First-principles data

MACE-MPA-0 (machine-learned potential) run on Hf4Ru5Sn in P4/mmm finished: elastic stiffness coefficient c44 = 80.84 GPa, polycrystalline Poisson's ratio ν (Hill average) = 0.295, polycrystalline longitudinal sound velocity = 4.893 km/s, polycrystalline transverse sound velocity = 2.638 km/s, Debye temperature Θ_D from the average sound velocity = 341.2 K
HSE06 run on V2WFe in Fm-3m, neutral Fe vacancy, 32-atom cell, from the pure elements (remark: doubtful: it includes the strain energy of another functional's geometry) finished: energy of formation = 2.71 eV
HSE06 run on CaCu2Mg2 in I4/mmm, neutral calcium antisite on the magnesium site, 25-atom cell, from the pure elements (remark: doubtful: it includes the strain energy of another functional's geometry) finished: energy of formation = 0.61 eV
SOGGA run on CaCuSn in P4/nmm, (1 0 0)-oriented surface, 4.4 Å film finished: vacuum work function = 3.43 eV
r2SCAN run on Co2NiPd2 in R3m finished: computed energy band gap = 0.00 eV
HSE06 run on Ge7Si2C3 in Cm, neutral C vacancy (site 2 of 3), 36-atom cell finished: density of states within about 0.4 eV of the Fermi energy = 0.128 states/eV per atom
HSE12 run on Ba2InPt4Sn in P-3m1, (10-10)-oriented surface, 8.0 Å film (remark: doubtful: it includes the strain energy of another functional's geometry) finished: surface energy σ = 1.09 J m⁻²
HISS run on B8 MgTe, silicon incorporated on the magnesium sublattice, 6.25% Si finished: computed maximum gap around the Fermi energy = 1.603 eV, computed gap between the highest occupied and lowest unoccupied levels = 1.603 eV [experiment: undoped MgTe (phase not stated): band gap = 3.49 eV]
SevenNet-0 (machine-learned potential) run on AgAuMgY in F-43m finished: lowest optical-branch frequency at the BZ center (negative for an imaginary mode) = 62.56 cm⁻¹
r2SCAN+D4 run on Ba4SrAu2O8 in I4/mmm, neutral Sr interstitial, 30-atom cell, from the pure elements finished: energy of formation = 0.00 eV
r2SCAN run on Au2PRbSe4 in I222, (1 0 0)-oriented surface, 12.8 Å film finished: E_vac − E_VBM = 4.96 eV
HSE06 run on Ca2ScSbO6 in P21/c, Sn substituting for Sb, 1 in 4 finished: computed maximum gap around the Fermi energy = 5.256 eV, computed gap between the highest occupied and lowest unoccupied levels = 0.215 eV, total spin moment m_s of the cell = 1 μ_B, largest single-site spin moment (m_max) = 0.241 μ_B
rMS-RPBEl run on NiPd2Zn in P4/mmm, cadmium incorporated on the zinc sublattice, 1 in 8 (remark: doubtful: it includes the strain energy of another functional's geometry) finished: ΔE_sub = 0.55 eV
PBEsol run on Ge2LaPtRh in P4/nmm (remark: without LO-TO splitting) finished: highest Γ-point phonon frequency = 243 cm⁻¹
MS-PBEl run on Ni3Sn4 in P-1 finished: computed energy band gap = 0.00 eV [experiment: Ni3Sn4 (C2/m): band gap = 0 eV (metallic, no gap)]
GAM run on SrScSb in I4/mmm, Hf substituting for Sc, 1 in 10 finished: density of states within about 0.4 eV of the Fermi energy = 1.114 states/eV per atom
r2SCAN+SOC run on CoNi2Sb in P4/mmm, Si substituting for Sb, 1 in 8 finished: density of states within about 0.4 eV of the Fermi energy = 0.840 states/eV per atom
HISS run on Hf4SSe9Ta in P1, neutral missing selenium atom (site 8 of 9), 30-atom cell finished: density of states within about 0.4 eV of the Fermi energy = 0.045 states/eV per atom
PBEsol run on SrYPt2P2 in P-3m1 (remark: without LO-TO splitting) finished: highest Γ-point phonon frequency = 325 cm⁻¹
PBEsol run on AlAs7Ga6 in R3, neutral missing gallium atom (site 1 of 2), 42-atom cell (remark: doubtful) finished: total spin moment m_s of the cell = 0.147 μ_B, largest single-site spin moment (m_max) = 0.015 μ_B
MGGAC run on Pd4AuIn in C2/m, (100) surface, 4.2 Å film finished: vacuum work function = 4.43 eV
r2SCAN run on As2LaMg2, (10-11)-oriented film, about 10 Å thick (on the ordered crystal's own axes), with Bi for the outermost As finished: density of states within about 0.2 eV of the Fermi energy = 0.488 states/eV per atom
PBEsol run on Ga2HfTi2 in P4/mbm, mercury incorporated on the gallium sublattice, 12.5% Hg (remark: doubtful: the cells may differ in a second way, such as a distortion that only some of them made, so their differences needn't come from the stated change) finished: density of states within about 0.4 eV of the Fermi energy = 1.036 states/eV per atom
HSEsol run on CoPt2 in P-62m, nickel incorporated on the platinum sublattice (12-fold site), 1 in 18 finished: density of states within about 0.4 eV of the Fermi energy = 0.342 states/eV per atom, DOS spin polarization near E_F = -25.16 %, total spin moment m_s of the cell = 26.26 μ_B, largest single-site spin moment (m_max) = 2.463 μ_B